Zr2TeS3 in C2/m by r2SCAN+rVV10 -> average phonon frequency of the Zr atoms 151 cm-1, average phonon frequency of the Te atoms 111 cm-1, average phonon frequency of the S atoms 246 cm-1
FeBr3 in R-3 by r2SCAN+U+rVV10 -> nearest-neighbour Fe–Br distance 2.55 Å